formula  space group  case  functional  remark  result
hexagonal ZnSn<sub>3</sub>  P6<sub>3</sub>/mmc  -  PBE+D3  doubtful: the k-mesh, or the interpolation on it, may be too coarse  electronic DOS in a window of about ±0.2 eV centered on the Fermi energy 0.472 states/eV per atom
Sn2GeSi  P-4m2  -  vdW-DF2  -  bulk modulus B<sub>0</sub> 35 GPa
ZrPtSi  Pnma  -  AM05  -  calculated VBM–CBM gap 0.00 eV
InGaAs2  P3m1  -1.5% biaxial strain in the (0001) plane, other dimensions held  PET-OMat-S (machine-learned potential)  -  lowest optical-branch frequency at the BZ center (negative for an imaginary mode) 42.05 cm^-1
ScInO2Se  P2/m  at 20 GPa  LDA  -  cell volume per atom 13.7 Å³ per atom
MgIr2Al  Fm-3m  -  PW91  -  lowest optical-branch frequency at the BZ center (negative for an imaginary mode) 148.4 cm^-1
rhombohedral ordered RuGe<sub>0.25</sub>Si<sub>0.75</sub>  R3  +1.5% uniaxial strain along [0001]  PBE  -  strain energy 2.806 meV atom⁻¹; longitudinal stress in uniaxial tension (+) or compression (−) 4.458 GPa
tetragonal WFePtNi  P4mm  -  PBE  -  enthalpy of formation -0.09 eV per atom
rhombohedral LaYAl<sub>2</sub>O<sub>6</sub>  R32  +3.6% uniaxial strain along [11-20], other dimensions held  PBEsol  doubtful: the cells may differ in a second way, such as a distortion that only some of them made, so their differences needn't come from the stated change  hole effective mass m<sub>h</sub>* harmonically averaged over directions 1.023 m₀; strain energy 13.11 meV atom⁻¹
orthorhombic Ag<sub>5</sub>CoSn<sub>2</sub>  Pmm2  -  MACE-MPA-0 (machine-learned potential)  -  enthalpy of formation 0.10 eV per atom
LiH  Fm-3m  -1.2% biaxial strain in the (111) plane  GW (G0W0 from PBE)  -  calculated VBM–CBM gap 4.80 eV
Zr2CIn MAX phase  P63/mmc  -  revPBE  -  electronic DOS in a window of about ±0.2 eV centered on the Fermi energy 0.286 states/eV per atom